- monoclinic ZnInF₅ in C2/c: DFT (r2SCAN) elastic constant C44 32.0 GPa, elastic constant C55 60.3 GPa, elastic constant C66 19.4 GPa, elastic constant C15 56.6 GPa, elastic constant C25 -24.0 GPa, elastic constant C35 -15.6 GPa
- monoclinic Y₄SnTe₂Se in P2/m: r2SCAN+rVV10 elastic constant C44 57.2 GPa, elastic constant C55 57.3 GPa, elastic constant C66 42.0 GPa, elastic constant C15 -23.7 GPa, elastic constant C25 22.6 GPa, elastic constant C35 0.1 GPa
- tetragonal Ti₂WPt in P4/mmm: DFT (r2SCAN) elastic constant C11 273 GPa, elastic constant C12 210 GPa, elastic constant C13 143 GPa, elastic constant C33 330 GPa, elastic constant C44 70.4 GPa, elastic constant C66 78.7 GPa
- Sb2OSe2 in C2/m: r2SCAN+rVV10 elastic constant C44 39.5 GPa, elastic constant C55 9.1 GPa, elastic constant C66 13.5 GPa, elastic constant C15 0.4 GPa, elastic constant C25 -7.9 GPa, elastic constant C35 -7.4 GPa